Computed values

[r2SCAN, against HSE06's band edges] CaHgO2 [R-3m], Na on Ca's site: dopant acceptor level above the valence-band top = 0.70 eV, defect's deepest level, from the nearer band edge = 0.70 eV